With LDA, we obtain for Sn2C in Imma a density of electronic states g(E) within roughly 0.2 eV on either side of the Fermi level of 0.387 states/eV per atom.
With PBEsol, we obtain for TiWN in P3m1, #156 (constrained to the TiWC lattice) a density of electronic states g(E) within roughly 0.2 eV on either side of the Fermi level of 0.438 states/eV per atom, an average electron speed at the Fermi level of 5.262 10⁵ m/s, a direction-averaged Drude plasma frequency of 5.422 eV, a Drude plasma frequency for light polarized in the basal plane of 5.269 eV, a free-carrier plasma energy in the c direction of 5.715 eV and a direction-averaged ρλ of 9.781 10⁻¹⁶ Ω m².